* Rb4P21I (space group Cmcm), (110) surface, ending in half a plane of P over I: r²SCAN+rVV10 outward relaxation of surface P atoms relative to the slab center 0.15 angstrom
* NbRh (space group P4/mmm), (101) surface, ending in NbRh over NbRh: DFT (r2SCAN) outward relaxation of surface Nb atoms relative to the slab center -0.10 angstrom, outward relaxation of surface Rh atoms relative to the slab center -0.08 angstrom
* LaRhSi2 (space group Cmcm), (110) surface, ending in La over Si: DFT (r2SCAN) outward relaxation of surface La atoms relative to the slab center -0.19 angstrom
* Ba2Ni2Ge (space group R-3m), (0001) face, Ba-terminated, with Ni beneath: r²SCAN+rVV10 outward relaxation of surface Ba atoms relative to the slab center -0.04 angstrom
* rock-salt CaO, (110) face, CaO-terminated, with CaO beneath: DFT (r2SCAN) outward relaxation of surface Ca atoms relative to the slab center -0.10 angstrom, outward relaxation of surface O atoms relative to the slab center -0.14 angstrom
* V4GeC2As (space group P-6m2), (0001) face, terminated by a half layer of As, with V beneath: DFT (r2SCAN) outward relaxation of surface As atoms relative to the slab center 0.01 angstrom
* Ca3Zn2Sn4 (space group C2/m), (001) face, ZnSn-terminated, with Ca beneath: DFT (r2SCAN) outward relaxation of surface Sn atoms relative to the slab center 0.25 angstrom, outward relaxation of surface Zn atoms relative to the slab center -0.64 angstrom
* α-Mg3Bi2, (01-11) face, Bi-terminated, with Mg beneath: r²SCAN+rVV10 outward relaxation of surface Bi atoms relative to the slab center 0.22 angstrom